Within HSE06-D3(BJ)//r²SCAN+rVV10, the reaction Ni(NMe2)2* → Ni vacancy + Ni(NMe2)2(g) at a top Ni atom (originally bonded to 5 Cl) on NiCl$_{2}$ (10$\bar{1}$4) surface (1.44 nm^2 surface supercell) (remark: not checked against measurements; its electronic state is in doubt) is found to have a desorption energy of the etch product of 3.60 eV. Within rev-vdW-DF2//r²SCAN+rVV10, the reaction HfI* + 3 F* → HfF3I(g) at the added Hf atom (originally bonded to 6 F) on HfF$_{4}$(100) with one added HfF$_{4}$ unit (1.52 nm^2 surface supercell) (remark: not checked against measurements) is found to have a desorption energy of the etch product of 1.38 eV. Within RPBE//r²SCAN+rVV10, the reaction In(CH3)3* → In vacancy + In(CH3)3(g) at a top In atom (originally bonded to 6 F) on InF$_{3}$ (01$\bar{1}$2) surface (1.17 nm^2 surface supercell) (remark: not checked against measurements; a state may be metastable) is found to have a desorption energy of the etch product of 0.58 eV. The reaction Al(NH3)2* + 3 F* → Al vacancy + AlF3(NH3)2(g) at a top Al atom (originally bonded to 4 F and 2 O) on a-AlOF (rebuilt surface, 1.39 nm² simulation cell) was studied in ωB97M-V//r²SCAN+rVV10 (remark: not checked against measurements; a state may be metastable; one site of one small amorphous model), where its desorption energy of the etch product equals 4.13 eV. The reaction MgBr* + F* → Mg vacancy + MgFBr(g) at a top Mg atom (originally bonded to 5 F) on MgF2(110) (1.58 nm² cell) was studied in r²SCAN+rVV10 (remark: not checked against measurements; a state may be metastable), where its desorption energy of the etch product equals 4.93 eV. The reaction In(hfac)3* + 3 H* (on O) → In vacancy holding 3 H + In(hfac)3(g) at a top In atom (originally bonded to 5 O) on pristine bixbyite In$_{2}$O$_{3}$(111) surface (1.78 nm^2 surface supercell) was studied in HSE06-D3(BJ)//r²SCAN+rVV10 (remark: not checked against measurements; a state may be metastable; crowded by its periodic images), where its desorption energy of the etch product equals 3.48 eV. The reaction Al(NH3)* + 3 F* → Al vacancy + AlF3(NH3)(g) at a top Al atom (originally bonded to 2 O and 2 F) on a-Al$_{2}$O$_{3}$ with an areal fluorine density of 7.2×10¹⁴ cm⁻² (1.11 nm^2 surface supercell) was studied in RPBE//r²SCAN+rVV10 (remark: not checked against measurements; a state may be metastable; one patch of a glass that a learned potential made; the surface is metastable, as it has a lower form), where its desorption energy of the etch product equals 1.15 eV. Within RPBE//r²SCAN+rVV10, the reaction Mg(acnac)2* + 2 H* (on O) → Mg vacancy holding 2 H + Mg(acnac)2(g) (acnac = 4-iminopent-2-en-2-olate) at a top Mg atom (originally bonded to 5 O) on clean MgO(100) surface (1.41 nm^2 surface supercell) (remark: not checked against measurements) is found to have a desorption energy of the etch product of 0.23 eV. The reaction HfCl4* → Hf vacancy + HfCl4(g) at a top Hf atom (originally bonded to 6 F) on HfF$_{4}$ (100) surface (1.52 nm^2 surface supercell) was studied in rev-vdW-DF2//r²SCAN+rVV10 (remark: not checked against measurements; a state may be metastable), where its desorption energy of the etch product equals 1.51 eV. Within ωB97M-V//r²SCAN+rVV10, the reaction Zn(NMe2)* + F* → Zn vacancy + ZnF(NMe2)(g) at a top Zn atom (originally bonded to 4 F and 1 O) on fluorinated (10$\bar{1}$0)-oriented wurtzite ZnO, fluorine areal density 11.9×10¹⁴ cm⁻² (1.34 nm^2 surface supercell) (remark: not checked against measurements; the surface is metastable, as it has a lower form) is found to have a desorption energy of the etch product of 3.37 eV. Within RPBE//r²SCAN+rVV10, the reaction Mg(DME)* + 2 Cl* → Mg vacancy + MgCl2(DME)(g) (DME = 1,2-dimethoxyethane) at a top Mg atom (originally bonded to 5 Cl) on MgCl$_{2}$ (10$\bar{1}$4) surface (1.56 nm^2 surface supercell) (remark: not checked against measurements) is found to have a desorption energy of the etch product of 0.97 eV. Within ωB97M-V//r²SCAN+rVV10, the reaction Ni(CH3COO)2* + 2 H* (on O) → Ni vacancy holding 2 H + Ni(CH3COO)2(g) at a top Ni atom (originally bonded to 5 O) on clean NiO(100) surface (1.38 nm^2 surface supercell) (remark: not checked against measurements; a structure isn't fully relaxed; another spin state is close in energy) is found to have a desorption energy of the etch product of 3.26 eV. The reaction Ga(CH3)3* → Ga vacancy + Ga(CH3)3(g) at a top Ga atom (originally bonded to 5 F) on 5-fold site on the GaF$_{3}$(01$\bar{1}$2) surface (2.01 nm^2 surface supercell) was studied in RPBE//r²SCAN+rVV10 (remark: not checked against measurements; a state may be metastable), where its desorption energy of the etch product equals 0.46 eV. Within HSE06-D3(BJ)//r²SCAN+rVV10, the reaction Hf(N2H4)* + 4 Cl* → Hf vacancy + HfCl4(N2H4)(g) at a top Hf atom (originally bonded to 4 O and 3 Cl) on surface-chlorinated monoclinic HfO$_{2}$($\bar{1}$11) (Cl coverage: 9.2 atoms/nm²) (1.31 nm^2 surface supercell) (remark: not checked against measurements; includes the strain of a crowded layer; may include a rearrangement of the surface) is found to have a desorption energy of the etch product of 2.53 eV. The reaction CuCl2(PMe3)2* → CuCl2(PMe3)2(g) at the added Cu atom (originally bonded to 3 Cu) on Cu(111) with an adatom (1.37 nm² cell) was studied in r²SCAN+rVV10 (remark: not checked against measurements; a state may be metastable), where its desorption energy of the etch product equals 2.94 eV. The reaction Zr(NH3)* + 4 F* → ZrF4(NH3)(g) at the added Zr atom (originally bonded to 6 F) on β-ZrF$_{4}$(100) decorated with a single ZrF$_{4}$ unit (1.54 nm^2 surface supercell) was studied in HSE06-D3(BJ)//r²SCAN+rVV10 (remark: not checked against measurements), where its desorption energy of the etch product equals 2.16 eV. Within r²SCAN+rVV10, the reaction Sc(HCOO)2* + F* → Sc vacancy + ScF(HCOO)2(g) at a top Sc atom (originally bonded to 5 F) on 5-fold site on the ScF$_{3}$(100) surface (1.62 nm^2 surface supercell) (remark: not checked against measurements; a state may be metastable; the vacancy's form may be peculiar to r2SCAN+rVV10) is found to have a desorption energy of the etch product of 5.85 eV. The reaction Cu(NMe2)* → Cu vacancy + Cu(NMe2)(g) at a top Cu atom (originally bonded to 3 I) on CuI (110) surface (1.52 nm^2 surface supercell) was studied in r²SCAN+rVV10 (remark: not checked against measurements; includes a rearrangement of the surface; the vacancy's form may be peculiar to r2SCAN+rVV10), where its desorption energy of the etch product equals 4.15 eV. The reaction Sn(CH3COO)4* + 4 H* (on O) → Sn vacancy holding 4 H + Sn(CH3COO)4(g) at a top Sn atom (originally bonded to 5 O) on (110) face of rutile SnO$_{2}$ without adsorbates (1.29 nm^2 surface supercell) was studied in HSE06-D3(BJ)//r²SCAN+rVV10 (remark: not checked against measurements; a state may be metastable; crowded by its periodic images; sensitive to the slab's thickness), where its desorption energy of the etch product equals 3.56 eV. Within HSE06-D3(BJ)//r²SCAN+rVV10, the reaction AlI* + 2 F* → AlF2I(g) at the added Al atom (originally bonded to 5 F) on (01$\bar{1}$2) face of α-AlF$_{3}$ after addition of one AlF$_{3}$ formula unit (1.92 nm^2 surface supercell) (remark: not checked against measurements) is found to have a desorption energy of the etch product of 3.07 eV. Within rev-vdW-DF2//r²SCAN+rVV10, the reaction Zr(NMe2)4* → Zr vacancy + Zr(NMe2)4(g) at a top Zr atom (originally bonded to already come out onto the surface, 6.4 Å from its site, and has 6 F) on fluorinated monoclinic ZrO2(-111), with 18.0 F per nm² (in a rebuilt form of the surface, 1.33 nm² cell) (remark: not checked against measurements; a state may be metastable; includes a rearrangement of the surface; the surface has many rebuilt forms, and lower ones may exist; the surface is metastable, as it has a lower form) is found to have a desorption energy of the etch product of 2.74 eV. Within r²SCAN+rVV10, the reaction Ru(hfac)* → Ru(hfac)(g) at the added Ru atom (originally bonded to 3 Ru) on Ru(0001) with an adatom (1.57 nm² cell) (remark: not checked against measurements; another spin state is close in energy; its electronic state is in doubt) is found to have a desorption energy of the etch product of 5.30 eV. Within RPBE//r²SCAN+rVV10, the reaction Li(C2H5)* → Li vacancy + Li(C2H5)(g) at a top Li atom (originally bonded to 5 F) on LiF (100) surface (1.18 nm^2 surface supercell) (remark: not checked against measurements) is found to have a desorption energy of the etch product of 2.04 eV. The reaction Y(NH3)2* + 3 F* → Y vacancy + YF3(NH3)2(g) at a top Y atom (originally bonded to 8 F) on YF3(010) (1.66 nm² cell) was studied in HSE06-D3(BJ)//r²SCAN+rVV10 (remark: not checked against measurements; a state may be metastable), where its desorption energy of the etch product equals 4.12 eV.